amorphous InGaZnO4 (cooled at 270 K/ps), In atom (neighbours O at 2.03, 2.07, 2.11, 2.32 and 2.49 Å; nearest metal Zn at 3.14 Å; 4.53 Å from the defect) at an O vacancy (charge +1; the missing O was bonded to 1 In and 2 Zn; nearest metals Zn at 1.7 Å, In at 1.9 Å, Zn at 2.3 Å, In at 3.3 Å and Zn at 3.3 Å) by HSE06 on r2SCAN geometries (remark: not checked against measurements; a learned potential made the glass; it may ionize in a larger cell; this method's Ga and In couplings were 30 to 70% too small in two measured radicals; the isotropic part lacks core polarization; this form is never the stable one in HSE06) => ¹¹⁵In hyperfine tensor average (Axx + Ayy + Azz)/3 52.7 MHz, ¹¹⁵In HFCC (smallest-magnitude principal component) 51.7 MHz, ¹¹⁵In hyperfine coupling tensor principal component (intermediate in magnitude) 52.1 MHz, ¹¹⁵In A-tensor principal value (largest by absolute value) 54.2 MHz
amorphous Si3N4 film surface with NH2 and NH site densities of 4.3 and 4.3 nm⁻², respectively, reaction N-H* + PCl3 → N-PCl2* + HCl, surface cell area 1.16 nm² by r2SCAN+rVV10 (remark: its edge-sharing tetrahedra may be unusually reactive; one patch of a glass that a learned potential made; the slab has a lower form) => r(P–N) for the bond formed, product structure 1.62 Å
a (111) superlattice of perovskite SrTiO3 and CaTiO3, 1 and 1 cation planes in turn, stress-free by PBEsol (remark: not checked against measurements) => E − 0.5 E(perovskite SrTiO3) − 0.5 E(perovskite CaTiO3) 62.5 meV per formula unit
neutral S atom interacting with a neutral Os atom in vacuum, lowest state found, classical two-body scattering using the repulsive portion of V(R), COM collision energy by scalar-relativistic ωB97M-V (remark: not checked against measurements) => σm at 100 eV 3.96 Å², σm at 300 eV 2.53 Å², σm at 1000 eV 1.36 Å², σm at 3000 eV 0.697 Å²
monoclinic hafnium oxide, C in an interstitial position, in the q = +4 charge state by r2SCAN => O Bader charge (mean of 2 atoms, 3.2 Å from defect centre) -1.35 e, O Bader charge (mean of 2 atoms, 3.3 Å from defect centre) -1.32 e, Bader effective charge of an individual O atom at a distance of 3.6 Å from the defect center -1.36 e, Bader effective charge of an individual O atom at a distance of 4.2 Å from the defect center -1.31 e
Gd-doped wurtzite Al0.67Sc0.33N with Gd on 2.08% of cation sites, zero stress, single Al31Sc16GdN48 SQS, homogeneous polarization switching via the nonpolar h-BN-like phase by r2SCAN (remark: not checked against measurements) => ΔEsw (switching barrier) 98.7 meV per formula unit, energy difference between the reversed and initial states at fixed dopant positions 5.5 meV per formula unit
CH3/hydroxylated anatase TiO2(001), terminal OH density 4.7 nm⁻², molecular adsorption, coverage 0.78 nm⁻² by HSE06-D3//r2SCAN+rVV10 (remark: not checked against measurements; the program warned about an electronic state; a self-trapped state could be lower; the gap nearly closes, so it's sensitive to the cell and method; the real surface's reconstruction is left out) => adsorption energy (negative if bound) -1.20 eV
amorphous In-Ga-Zn oxide (In:Ga:Zn = 2:2:1), O atom (bonded to 1 In and 2 Ga at 1.80 to 2.17 Å) (the lower in coupling of 2 such), defect-free, quenched sample 3 by r2SCAN with semicore states (remark: such values missed their lab check; a learned potential made the glass; the sign means little, as η is near 1) => ¹⁷O QCC (C_Q) -4.29 MHz
Nd-doped monoclinic HfO2 (P21/c) with Nd on 6.25% of cation sites and charge-compensating vacancies on 1.56% of O sites, stress-free, Hf30Nd2O63 SQS supercell, one configuration by r2SCAN+rVV10 => average AIM (Bader) charge of Nd 2.19 e, average AIM (Bader) charge of Hf 2.72 e, average AIM (Bader) charge of O -1.36 e
Si on Ga's site with added H near the interface of amorphous SiO2 on amorphous InGaZnO4 (model 2), 4.2 Å into the amorphous InGaZnO4 from interface 1 by HSE06 (remark: one site in one model; not checked against measurements) => passivation reaction energy at the midgap Fermi level of amorphous InGaZnO4, chemical potential set by H2 molecules (negative if exothermic) -1.45 eV
the reaction CH2CHCH2O* → CH2CHCH2* + O* on Rh(111) by rev-vdW-DF2 (remark: this method missed its lab check) => energy barrier for the surface reaction from the adsorbed initial state 0.71 eV
phosphosilicate glass (P/Si molar ratio 0.125, simulated as Si32P4O74), reaction Si-O + HCl → Si-Cl + H-O of one molecule with one Si-O bond, one scissile bond of 1.63 Å selected for a low-lying transition state, with 4 O around the target Si and 2 Si around the leaving O, whose other bond is at 137° to it by rev-vdW-DF2 on r2SCAN+rVV10 geometries (remark: the same calculation in r2SCAN+rVV10 missed its lab check on reaction energies; the glass is a bond-switching model) => net reaction energy E_rxn (reference: molecule in vacuum and empty glass matrix, negative values favorable) 0.52 eV
amorphous In-Ga oxide (In:Ga = 1:1), O atom (bonded to 2 In and 1 Ga; 1.76 Å from the defect) at interstitial H (charge -1; as a hydroxyl; nearest metals Ga at 2.4 Å, Ga at 2.5 Å, In at 2.7 Å, In at 2.7 Å and Ga at 2.7 Å) by HSE06 on r2SCAN geometries (remark: such values missed their lab check; a learned potential made the glass; metals trap two of the electrons, and in HSE06 such forms are almost never as stable as charge +1; includes a lasting rearrangement of the glass) => ¹⁷O QCC (C_Q) 2.74 MHz
clean tungsten (110) surface, MoCl5 adsorbed on a full inhibitor layer of benzotriazole (bound by benzotriazole → C6H5N3*; 2.0 per nm²), A = 1.48 nm², P = 10 Pa by transition-state theory on rev-vdW-DF2//r2SCAN+rVV10 (remark: not checked against measurements; with estimated vibrations) => log10(θ) at adsorption-desorption equilibrium for the intact molecule, 400 °C, reactions ignored -1.9
neutral S atom interacting with a neutral Ta atom in vacuum, state: lowest found, energy reference: free atoms by scalar-relativistic CCSD(T) (remark: not checked against measurements) => E_int at R = 0.45 Å 2251.1 eV, E_int at R = 0.5 Å 1612.3 eV, E_int at R = 0.6 Å 877.3 eV, E_int at R = 0.7 Å 516.7 eV, E_int at R = 0.8 Å 318.5 eV
B2 ScAl (Pm-3m), (110) top surface, current along [001], single crystal with fully diffuse surfaces by r2SCAN + a Boltzmann size-effect model (remark: not checked against measurements; its bulk resistivity comes from a calculation that missed its lab check) => line resistivity at 295 K (5 nm CD, aspect ratio 1) 53.0 μΩ·cm, line resistivity at 295 K (10 nm CD, aspect ratio 1) 33.4 μΩ·cm, line resistivity at 295 K (20 nm CD, aspect ratio 1) 23.6 μΩ·cm
SiH4/Ge(100)-p(2×2), clean surface with buckled dimers, molecular adsorption, coverage 0.78 nm⁻² by HSE06-D3//r2SCAN+rVV10 (remark: the same calculation in r2SCAN+rVV10 missed its lab check) => adsorption energy (negative if bound) -0.48 eV
the gas-phase dissociation Ga(O)H⁺ → GaO + H⁺ by ωB97M-V//ωB97X-D3(BJ) (remark: not checked against measurements) => reaction energy for dissociation at 0 K 6.66 eV
F-covered TiN(111) with all sites of the next N plane occupied by F, reaction Ru(tmm)(CO)3 → Ru(tmm)(CO)2* + CO (Ru(tmm)(CO)3 = tricarbonyl(trimethylenemethane)ruthenium), A = 0.93 nm², P = 10 Pa by transition-state theory on rev-vdW-DF2//r2SCAN+rVV10 (remark: this method missed its lab check on sticking probabilities; a higher saddle may lie on the way) => log10 of the net rate per site in s⁻¹ at 150 °C, for this reaction in the absence of competing ones -18.6, log10 of the net rate per site in s⁻¹ at 250 °C, for this reaction in the absence of competing ones -14.8, log10 of the net rate per site in s⁻¹ at 350 °C, for this reaction in the absence of competing ones -12.3, log10 of the net rate per site in s⁻¹ at 450 °C, for this reaction in the absence of competing ones -10.4
w-aluminum nitride, substitutional Mo on the Al site, defect charge +3, conc. 1E20 cm-3, w/o free-carrier scattering, directional avg. by HSE06 (partly with r2SCAN force constants) + T-matrix and Boltzmann transport (remark: the same calculation in r2SCAN missed its lab check on dopants that give free carriers; the defect's scattering is probably a little low; from a small supercell, whose images affect the defect strongly) => lattice contribution to the thermal conductivity at 200 K 172 W/mK, lattice contribution to the thermal conductivity at 400 K 95.5 W/mK, lattice contribution to the thermal conductivity at 600 K 70.4 W/mK
*CH3NCH → *CH3N + *CH on the Si-terminated (10-12) facet of NbSi2 by optB88-vdW//rev-vdW-DF2 (remark: not checked against measurements) => reaction energy with each species adsorbed separately -1.10 eV
gaseous HfI(NMe2), name: (dimethylamido)iodohafnium by r2SCAN-D4//ωB97X-D3(BJ) => singlet-to-triplet electronic energy change 0.22 eV
Si(100)-(2×1), with one Cl on each dimer atom, after replacing 1.7 Cl per nm² by F, reaction Cl(surface) + 1/2 F2(g) → F(surface) + 1/2 Cl2(g), 1.18 nm² cell by r2SCAN+rVV10 (remark: this method missed its lab check on metals) => mean ΔE_rxn from zero up to this coverage -2.03 eV
SiF + Cl⁻ channel of DEA to gaseous SiFCl by CCSD(T)//ωB97X-D3(BJ) (remark: not checked against measurements) => 0 K thermochemical threshold energy 1.09 eV
bulk NiCl2 (R-3m), etch reaction NiCl2(s) + PF3(g) → NiCl2(PF3)(g) by HSE06-D3(BJ)//r2SCAN+rVV10 (remark: only r2SCAN+rVV10 has a lab check's verdict; another spin state is close in energy) => overall reaction energy, normalised to the number of atoms removed 1.98 eV
stack of MoSe2, MoSe2 and WSe2 (bottom to top) in AbA BcB CaC stacking, bottom-up stacking notation, uppercase anions, strained into a commensurate 1×1 cell by HSE06 on r2SCAN+rVV10 geometries (remark: not checked against measurements) => contribution of layer 2 from the bottom to the conduction band minimum 0.00 %, contribution of layer 3 from the bottom to the conduction band minimum 0.00 %
gaseous PhNO2, name: nitrobenzene by r2SCAN-D4//ωB97X-D3(BJ) (remark: this method's mean absolute error is over its lab check's limit) => vertical IE 9.80 eV, EA_ad 1.20 eV
CoSi2 (Fm-3m), Na migration by the interstitial mechanism by optB86b-vdW on r2SCAN geometries (remark: not checked against measurements) => activation energy for migration in three dimensions 2.29 eV, formation energy of the highest transition state for Na migration, referenced to bulk Na 5.14 eV
La-doped wurtzite Al0.83Sc0.17N with La on 4.17% of cation sites, stress-free, Al38Sc8La2N48 SQS supercell, one configuration by HSE06 => c-axis longitudinal acoustic velocity with piezoelectric stiffening 9.34 km s⁻¹
bare α-Al2O3(0001), surface Al atom (bonded to 3 O, and to C of the adsorbate; 0.4 Å above the adsorbate-free surface's top heavy atom; one of 2 alike) beside intact adsorbed AlMe2(OiPr), coverage 0.73 per nm² by PBEsol ΔSCF on r2SCAN+rVV10 geometries (remark: its lab check passed, but had no case like this; at best metastable, as a reacted form is lower) => Al 2p3/2 binding energy shift relative to the substrate peak 0.25 eV
BH2OC(CF3)(CHC(CF3)(O))* → BHOC(CF3)(CHC(CF3)(O))* + H* on Ru(0001) by rev-vdW-DF2 (remark: DFT didn't follow the whole path) => length of the breaking B-H bond in the transition state 1.47 Å, absolute value of the transition-state imaginary frequency, frozen slab 33 cm-1, net adsorbate charge at the transition state from Bader analysis -1.16 e, zero-point energy contribution to the forward activation barrier -0.03 eV
reaction Al(N(CH3)2)(CH3)2* → Al(N(CH3)2)(CH3)* + CH3* on Mo(321) by rev-vdW-DF2 (remark: this method puts whole depositions too far uphill) => reaction energy with each species adsorbed separately -0.61 eV